## Zn₃Y (001) [Pnma, orthorhombic], 9.9 Å film
PBEsol results
calculated E_gap: 0.00 eV

## CoRhHfSc (110) [F4̄3m, cubic], 11.2 Å film
r2SCAN results
WF: 4.08 eV

## InTi₂Hf₃ [Cmmm, orthorhombic]
PET-OMAD-S (machine-learned potential) results
remark: without LO-TO splitting
highest phonon wavenumber at q = 0 (without LO–TO splitting): 202 cm-1

## W2Te5Se [P1]
PET-OMAD-S (machine-learned potential) results
remark: doubtful: it includes the strain energy of another functional's geometry
enthalpy of formation: -0.01 eV atom⁻¹